formula, space group, functional, result, experimental value
Ba₂MgBiAs (barium magnesium bismuth arsenide), Cmc2₁, r2SCAN shifted to the HSE06 gap + spin-orbit coupling, calculated onset above band gap 0.16 eV; onset of direct absorption at 10 per μm 1.81 eV; direct absorption at 589 nm 20 per μm; efficiency of an ideal solar cell 0.5 μm thick by direct absorption 16.2 %, -
NH₃SO₃, Pbca, r2SCAN+rVV10 shifted to the HSE06 gap, refractive index at long wavelengths 1.60; electronic permittivity 2.57; refractive index at 589 nm 1.61; birefringence at long wavelengths 0.000; birefringence at 589 nm 0.001; Abbe number 81, refractive index = 1.553 (298 K)
Zr₂BN, Cmcm, r2SCAN, shear modulus 130 GPa; Young's modulus 324 GPa; Poisson ratio 0.24; density 6.68 g/cm³; hydrostatic bulk modulus 210 GPa; universal anisotropy index 0.39, -
MgZr₂ intermetallic, I4/mmm, r2SCAN, states at the Fermi level 0.77 per eV per atom, -
TaRu₂Pd intermetallic, P4/mmm, r2SCAN, elastic constant (C11) 435 GPa; elastic constant (C12) 175 GPa; elastic constant (C13) 227 GPa; elastic constant (C33) 389 GPa; elastic constant (C44) 203 GPa; elastic constant (C66) 175 GPa, -
MgNi₂Zn intermetallic, I4/mmm, r2SCAN, interband ε2 (3 eV) 8.1; interband ε2 (5 eV) 5.9, -
Sc6Rh5Al, Immm, r2SCAN, width of hyperbolic range 0.00 eV; mean interband ε2 from 800 to 2500 nm 54, -
V₁₂FeAl₃ intermetallic, Pmmm, r2SCAN, states at the Fermi level 1.06 per eV per atom, -
NaHf₂VF₁₁ (sodium hafnium vanadium fluoride), C2/m, r2SCAN+U, Neel temperature 1.2 K; mean field temperature 2.1 K; Curie Weiss temperature -2.3 K; magnon bandwidth 0.37 meV; fastest magnon speed 0.26 km/s; slowest magnon speed 0.06 km/s, -
MgZn₃Ga₂ intermetallic, Immm, r2SCAN, nearest neighbours (Zn–Ga) 2.49 Å; nearest neighbours (Zn–Zn) 2.50 Å; nearest neighbours (Mg–Zn) 2.88 Å, -
Tl₃US₄ (thallium uranium sulfide), Cmmm, r2SCAN+rVV10 shifted to the HSE06 gap, calculated onset above band gap 0.12 eV; onset of direct absorption at 10 per μm 2.47 eV; direct absorption at 589 nm 4.5 per μm; efficiency of an ideal solar cell 0.5 μm thick by direct absorption 25.6 %, -
Bi3MnSe6, R3, r2SCAN+rVV10, states at the Fermi level 0.32 per eV per atom, -